Computed values

Compound; System; Functional; Remark; Average out-of-plane polar cation–anion displacement in the bulk [angstrom]
a shorted capacitor of polar (Pca21) Hf0.5Zr0.5O2 (001) between Ti-ended TiN(111) electrodes; 8 cation planes thick, ordered alloy, rock-salt TiN strained to fit the film, single domain, polarization counted from cubic fluorite, with Al in place of all the outermost cations and 1/2 O removed for each outermost cation at its top interface, polarized toward the top interface; r2SCAN+rVV10; not checked against measurements; 0.29